First-principles data

Crystal & Symmetry & Functional & Remark & Energy relative to the Aea2 structure [meV/atom] \\
\hline
sulfur dioxide & No. 141 & SevenNet-0 (machine-learned potential) & doubtful: it includes the strain energy of another functional's geometry & 1090 \\